Simulation summary

Task: estimate the RPBE-D3//r2SCAN+rVV10 result for H2O on alpha-cristobalite SiO2(101) bearing 4.9 surface Si-CH3 groups per nm² (coverage 0.61 per nm², intact) (remark: not checked against measurements).
Answer: energy of adsorption, negative when adsorption is favorable -0.34 eV

Task: estimate the HSE06-D3(BJ)//r2SCAN+rVV10 result for the reaction [C6H6N]* + W(CO)6 → [C6H6N]W(CO)5* + CO at a full inhibitor layer of aniline (bound by aniline + OH* → C6H6N* + H2O; 4.5 per nm²) on amorphous Al2O3 with 7.2 OH per nm² (1.11 nm² cell) (remark: not checked against measurements; a structure isn't fully relaxed; from a constrained structure, not a true saddle; one patch of a glass that a learned potential made; the slab has a lower form).
Answer: energy of the transition state with respect to the separated reactants 4.68 eV and reaction barrier from the adsorbed state 5.11 eV

Task: estimate the r2SCAN result for the (111) ISF in zb-Zn0.75Cd0.25Se (random alloy) (without segregation).
Answer: out-of-plane expansion at the fault 0.016 Å

Task: estimate the LAK with a full core hole on r2SCAN geometries result for an O atom (neighbours Ga at 1.81 Å (which has 4 O), Zn at 1.93 Å (4 O), Zn at 2.00 Å (4 O)) in amorphous InGaZnO4 (defect-free, quenched sample 7, 1 eV broadening, energy scale calibrated to ZnO's measured peak) (remark: not checked against measurements; a learned potential made the glass).
Answer: O K-edge XANES peak height (absolute cross section, peak 1 of 2) 1.18 Mb and O K-edge XAS peak cross-section (peak 2 of 2) 0.40 Mb

Task: estimate the LAK on r2SCAN geometries result for an O atom (bonded to 4 Zn at 1.87 to 2.11 Å) in non-crystalline In-Zn oxide of metal composition In:Zn = 1:5 (defect-free, quenched sample 1) (remark: such values missed their lab check; a learned potential made the glass).
Answer: ¹⁷O quadrupole coupling C_Q (eQV_zz/h) -2.38 MHz

Q: What does B2GP-PLYP-D3(BJ)//ωB97X-D3(BJ) give for the gas-phase dissociative electron attachment e⁻ + ZnMe(SiH3) → Zn(SiH3) + CH3⁻ (remark: not checked against measurements)?
A: The 0 K thermochemical limit for the reaction is 2.99 eV.

Task: estimate the r2SCAN+rVV10 result for the reaction Mo(CO)6 → Mo(CO)5* + CO on a-Si3N4 surface bearing 4.3 NH2 groups and 4.3 NH groups per nm² (1.16 nm² cell) (remark: its edge-sharing tetrahedra may be unusually reactive; one patch of a glass that a learned potential made; the slab has a lower form).
Answer: bond distance of the new Mo-N bond in the final state 2.37 Å

Task: estimate the RPBE//rev-vdW-DF2 result for CH3C(CH2)CH3 adsorbed on Al-terminated RuAl(100) (remark: the same calculation in rev-vdW-DF2 missed its lab check).
Answer: Ead (negative = bound) -0.01 eV and formation energy relative to CH4(g) and H2(g) 3.66 eV

Task: estimate the HSE06 on r2SCAN geometries result for an O atom (bonded to 2 In and 1 Ga; 3.44 Å from the defect) at an O vacancy holding one H (charge -1; as H on metal; the missing O was bonded to 3 In; nearest metals In at 2.1 Å, In at 2.1 Å, In at 2.2 Å, Ga at 3.3 Å and In at 3.3 Å) in amorphous indium gallium zinc oxide with an atomic ratio of In:Ga:Zn = 2:1:2 (remark: such values missed their lab check; a learned potential made the glass; metals trap two of the electrons, and in HSE06 such forms are almost never as stable as charge +1).
Answer: ¹⁷O quadrupole coupling C_Q (eQV_zz/h) 4.66 MHz

Q: What does a collision-limit estimate on CCSD(T)//PBE0-D3(BJ) give for the gas-phase reaction ZrF3Cl → ZrF2Cl + F (remark: not checked against measurements)?
A: The upper-bound log10 k(p→∞) at 200 °C, with k in s⁻¹ is -53.3, the upper-bound log10 k(p→∞) at 300 °C, with k in s⁻¹ is -41.0 and the upper-bound log10 k(p→∞) at 400 °C, with k in s⁻¹ is -32.4.

Q: What does transition-state theory on r2SCAN+rVV10 give for MoCl5 adsorbed on a full inhibitor layer of benzotriazole (bound by benzotriazole → C6H4N3* + ½ H2; 5.0 per nm²) on clean TiN(100) (1.78 nm² cell, gas at 10 Pa) (remark: not checked against measurements; its electronic state is in doubt; the adsorbed precursor is ionized, so this holds only at about one per cell; with estimated vibrations)?
A: The common logarithm of the fraction of sites occupied by the intact molecule at equilibrium at 400 °C, disregarding reactions is -4.5.

Task: estimate the ωB97M(2)//PBE0-D3(BJ) result for the gas-phase reaction Al(CH3CH(CH2)CH3)2(acac) → Al(CH3CH(CH2)CH3)2 + acac (acac: acetylacetonate) (remark: not checked against measurements).
Answer: enthalpy change for the reaction at 298 K 580.9 kJ/mol